Computed values

r2SCAN+rVV10 predicts that the reaction Hf-N + HCl → Hf-Cl + H-N of one molecule with one Hf-N bond in glassy Hf2Si2O5N2 (at one 2.12 Å bond picked for a low transition state, with the attacked Hf bonded to 3 O and 2 N, and the leaving N to 1 Si and 2 Hf at angles of 99° and 135° to the bond, with the molecule beside it, before it reacts) (remark: a learned potential made the glass) has a distance between the attacked Hf and the leaving N of 2.14 Å, a separation between the Hf under attack and the incoming molecule's Cl of 3.09 Å, a d(Cl_molecule–H_transferred) of 1.31 Å and an internuclear distance r from the migrating H to the leaving-group N of 3.03 Å.